Crystal & Symmetry & Case & Method & Volume [Å³ per atom] \\
\hline
SnBi2Se2Te2 & R3m & -1.6% biaxial strain in the (0001) plane & vdW-DF-cx & 31 \\
orthorhombic BaO$_{4}$Sr & Cmmm & under biaxial strain of +1% in the (100) plane & PBEsol+D3 & 15 \\